We ran r2SCAN on TiAuGa2 [P4/mmm] and found that its DOS at EF is 0.46 per eV per atom.

We ran r2SCAN on CaPdGa3 [Cmcm] and found that its DOS at EF is 0.24 per eV per atom.

When AuCu3-type LaPb3 is calculated with r2SCAN, the DOS at EF is 0.74 per eV per atom.

We ran r2SCAN on Ca3MgCu3 [Cmcm] and found that its DOS at EF is 0.56 per eV per atom.

We ran r2SCAN on Am6HfO12 [R-3] and found that its DOS at EF is 0.55 per eV per atom.

When HfV4In [F-43m] is calculated with r2SCAN, the DOS at EF is 0.87 per eV per atom.

When NiPt6Ga [P4/mmm] is calculated with r2SCAN, the DOS at EF is 0.93 per eV per atom.

When Ba2AuTe2F2 [P-4m2] is calculated with r2SCAN+rVV10, the DOS at EF is 0.42 per eV per atom.